Calculated properties

formula  case  functional  remark  max. recoil KE of any H slab atom [eV]
structurally rearranged amorphous Si₃N₄ surface bearing NH₂ and NH groups  one impact of a neutral 25 eV Ne atom, impacting along the normal, with in-plane distances of 1.12 Å from N (4.2 Å below the surface top) and 0.41 Å from Si (5.2 Å below the surface top), at 0 K  r²SCAN molecular dynamics  one trajectory, not a mean; a learned potential made the glass  0.35